First-principles data

* a-InGaZnO (In:Ga:Zn = 1:1:2), In atom (bonded to 5 O; 3.83 Å from the defect) at an O vacancy (charge +2; the missing O was bonded to 1 Ga and 3 Zn; nearest metals Zn at 1.7 Å, Zn at 2.4 Å, Ga at 2.4 Å, Zn at 3.0 Å and Ga at 3.3 Å): DFT (r2SCAN) (remark: such values missed their lab check, which had only other elements; a learned potential made the glass; includes a lasting rearrangement of the glass) nuclear quadrupole interaction constant C_Q(¹¹⁵In) 306 MHz, quadrupolar asymmetry parameter ηQ 0.79
* amorphous gallium zinc oxide with an atomic Ga:Zn ratio of 2:1, Ga atom (neighbours O at 1.82, 1.83, 1.84 and 2.05 Å; nearest metal Ga at 3.01 Å; 2.62 Å from the defect) at an O vacancy (charge +2; the missing O was bonded to 2 Ga and 1 Zn; nearest metals Zn at 1.8 Å, Ga at 2.1 Å, Ga at 2.6 Å, Zn at 3.0 Å and Ga at 3.3 Å): r2SCAN ΔSCF (remark: not checked against measurements; a learned potential made the glass; without the cell's charged background, about 0.2 eV higher per unit of positive charge) Ga 2p binding energy relative to the average for gallium in the defect-free film 0.39 eV
* vapor-phase protolysis SiH3N(CH3)2 + CH3SH -> SiH2(N(CH3)2)(SCH3) + H2: ωB97X-D3(BJ) distance between the newly bonded Si and S atoms in the first product 2.13 Å, Si-S Mayer BO (bond formed, product 1) 1.14, charge on Si in the first product from Hirshfeld population analysis 0.32 e, new H-H bond length (product 2) 0.76 Å, Mayer bond order between the two newly bonded H atoms of the second product 1.00
* a-InGaZnO (In:Ga:Zn = 3:2:1), O atom (bonded to 1 In and 2 Ga; 2.69 Å from the defect) at interstitial H (charge +1; as a hydroxyl; nearest metals Ga at 2.3 Å, Zn at 2.5 Å, Ga at 2.7 Å, In at 2.7 Å and Ga at 3.0 Å): DFT (r2SCAN) (remark: not checked against measurements; a learned potential made the glass; without the cell's charged background, about 0.2 eV higher per unit of positive charge; with the core hole its sign may differ) O 1s XPS binding energy shift (initial-state approximation) referenced to the mean of all O sites in the defect-free film 0.51 eV, ΔEB(O 1s, initial state) with respect to the same site in the defect-free cell 0.31 eV
* antipolar orthorhombic (Pbca) Hf0.5Zr0.5O2 co-doped with 12.5 cat.% Y and 6.25 cat.% W, fully relaxed, single Hf13Zr13Y4W2O64 SQS: HSE06 on r2SCAN+rVV10 geometries (remark: not checked against measurements) theoretical bandgap energy (counting any defect levels) 3.81 eV
* a single Nb adatom on bare TiC(100): r2SCAN+rVV10 nearest C neighbor distance at the minimum-energy binding site 2.02 Å, height h at the preferred adsorption site, above the top atom of the clean surface 1.73 Å, Bader charge at the most stable site 0.81 e, absolute Hirshfeld spin moment of the adatom at its most stable site 0.00 Bohr magnetons
* AlN(10-10) with coadsorbed OH and H, one on each first-layer Al and N atom, respectively, surface O atom (bonded to 2 H and Al; donating an H bond to Cl, donating an H bond to O; level with the adsorbate-free surface's top heavy atom) beside intact adsorbed BCl3, θ = 1.08 nm⁻²: r2SCAN ΔSCF on r2SCAN+rVV10 geometries (remark: its lab check passed, but had no case like this; the surface is metastable, as it has a lower form; a bond of the surface opens) O 1s binding energy (referenced to the vacuum level of the adsorbate-free surface, calibrated to one measured line) 538.71 eV
* a-InGaZnO (In:Ga:Zn = 1:2:1), In atom (neighbours O at 2.08, 2.12, 2.22, 2.26 and 2.34 Å; nearest metal Ga at 2.98 Å; 3.16 Å from the defect) at an O vacancy holding one H (charge 0; as H on metal; the missing O was bonded to 2 In and 1 Ga; nearest metals Ga at 2.0 Å, In at 2.1 Å, In at 2.2 Å, In at 3.2 Å and Zn at 3.3 Å): DFT (r2SCAN) (remark: a learned potential made the glass; it may ionize in a larger cell; this form is never the stable one in HSE06) s-orbital spin population in the atom's PAW sphere 0.037 electrons, p-orbital spin population in the atom's PAW sphere 0.016 electrons, d component of the site-projected spin magnetisation (PAW sphere) 0.004 electrons
* zinc blende GaN co-doped with 8.33% Be and 8.33% Ti on the cation sites, fully relaxed, single Ga40Be4Ti4N48 SQS: DFT (LDA) (remark: not checked against measurements) cell length a 4.423 Å
* amorphous indium zinc oxide with an atomic In:Zn ratio of 1:2, Zn atom (with a share of the trapped electrons; neighbours O at 1.94, 1.99 and 2.17 Å; nearest metal Zn at 2.44 Å; 1.83 Å from the defect) at an O vacancy holding one H (charge -1; as H on metal; the missing O was bonded to 4 Zn; nearest metals Zn at 1.8 Å, Zn at 1.8 Å, Zn at 2.0 Å, Zn at 2.1 Å and Zn at 2.9 Å): LAK on r2SCAN geometries (remark: such values missed their lab check; a learned potential made the glass; it may ionize in a larger cell; metals trap two of the electrons, and in HSE06 such forms are almost never as stable as charge +1) QCC C_Q for Zn-67 -22.7 MHz, quadrupolar asymmetry parameter ηQ 0.78
* Rh (Fm-3m), cleavage through a sheet of La on Rh sites in the (111) plane, 4.0 La per nm² or 1 per 4 primitive cells of the plane, neutral cell, cut between atomic planes 2.19 Å apart, with La on the relaxed surface after cleaving: DFT (r2SCAN) (remark: r2SCAN probably overstates the clean faces' magnetism) vacuum work function (of the face with La) 2.49 eV
* amorphous In-Zn oxide (In:Zn = 1:5), Zn atom (bonded to 4 O; 2.40 Å from the defect) at interstitial H (charge -1; as a hydroxyl; nearest metals Zn at 2.4 Å, Zn at 2.4 Å, Zn at 2.4 Å, Zn at 2.6 Å and Zn at 2.7 Å): DFT (r2SCAN) (remark: not checked against measurements; a learned potential made the glass; metals trap two of the electrons, and in HSE06 such forms are almost never as stable as charge +1; includes a lasting rearrangement of the glass; without the cell's charged background, about 0.2 eV higher per unit of positive charge; with the core hole its sign may differ) Zn 1s XPS binding energy shift (initial-state approximation) referenced to the mean of all Zn sites in the defect-free film 0.10 eV, ΔEB(Zn 1s, initial state) with respect to the same site in the defect-free cell 0.26 eV
* 3C-SiC (F-43m) with O on 6.25% of the Si sites (3.0×10²¹ cm⁻³), periodic array of neutral dopants, at the undoped r2SCAN lattice, site symmetry mm2, no spin-orbit coupling: TASK on r2SCAN geometries (remark: not checked against measurements) doping-induced shift of the lowest level of the split valence band edge (majority spin) -0.280 eV, spectral weight of the lowest level of the split valence band edge (majority spin) 29 %, majority-spin VB edge shift (doped − undoped), second-lowest split level 0.004 eV, spectral weight of the second-lowest VBM-derived level (majority spin) 30 %, shift on doping of the third-lowest level into which the valence band edge splits, majority spin 0.079 eV, spectral weight of the third-lowest level into which the valence band edge splits, majority spin 15 %
* clean (0001)-oriented surface of La2O3 in the hexagonal phase, reaction La* + CH3COOH(g) → La(CH3COO)* + H* (on O) at a top La atom (originally bonded to 6 O), surface unit cell of 1.20 nm²: RPBE//r2SCAN+rVV10 (remark: not checked against measurements) energy change on ligand uptake -0.89 eV
* Mo (Im-3m), W-F pair (W on Mo's site and F off-centre on a vacant Mo site), 108-site supercell: RPBE on rescaled r2SCAN geometries (remark: the same calculation in r2SCAN missed its lab check on indium's pairs in Cu and Ag; may include binding to the vacancy beside F) binding energy Eb in the most energetically favorable arrangement identified (positive values indicate attraction) 0.007 eV
* otherwise H-covered Si(001)-2×1, reaction I* + H* → HI(g) (recombinative desorption) at the two atoms of one dimer (Si-I and Ge-H), 2.36 nm² cell: RPBE//r2SCAN+rVV10 (remark: r2SCAN+rVV10 missed its lab check on barriers; a lower path may exist; no saddle was found) activation energy barrier (Ea) 2.08 eV